First-principles data

With transition-state theory on r2SCAN+rVV10, we obtain for the reaction O-H* + MoCl5 → O-MoCl4* + HCl at a full inhibitor layer of dichlorodimethylsilane (bound by SiMe2Cl2 + H* → SiC2H6Cl* + HCl; 2.8 per nm²), less one molecule per cell, on OH-terminated amorphous SiO$_2$ (4.1 OH nm⁻²) (1.45 nm² cell, gas at 10 Pa) (remark: not checked against measurements; one patch of a glass that a learned potential made; the slab has a lower form; with estimated vibrations) a log10 of the rate constant of desorption of the gaseous product in s⁻¹ (400 °C) of 12.9 and a log10 of the reaction probability per collision (400 °C) of -6.9.